Compound  Symmetry  Theory  Result
NbB2  R-3m  WC  density of states within about 0.2 eV of the Fermi energy 0.542 states/eV per atom; average electron speed at the Fermi level 4.615 10⁵ m/s
copper germanium sulfide (Cu2GeS3)  Imm2  WC  density of states within about 0.2 eV of the Fermi energy 0.104 states/eV per atom
C4TaTi2W  P3m1  PBEsol  density of states within about 0.2 eV of the Fermi energy 0.591 states/eV per atom
Rh3Zn  I4/mmm  optPBE-vdW  density of states within about 0.2 eV of the Fermi energy 0.781 states/eV per atom; average electron speed at the Fermi level 3.189 10⁵ m/s